{"formula": "RhNb₂Hf₂", "sg": "I4/mmm", "case": "isolated Li solute atom", "xc": "DFT (r2SCAN)", "solution energy of Li on the Hf site [eV]": 1.66, "ΔH_sol(Li on Hf site) at saturation [eV]": 1.66, "relaxation volume of Li on the Hf site [Å³]": -3.7}